{"compound": "Mg₂Cr₂S₅", "space_group": "C2/m, no. 12", "method": "r2SCAN+rVV10", "density [g/cm³]": 3.18, "energy above competing phases [meV/atom]": 43, "cohesive energy [eV/atom]": 4.25}
{"compound": "Hf₂Ta₂B₂C₃", "space_group": "P-3m1, no. 164", "method": "r2SCAN", "density [g/cm³]": 13.05, "energy above competing phases [meV/atom]": 25, "cohesive energy [eV/atom]": 8.00, "states at Fermi level [per eV per atom]": 0.18}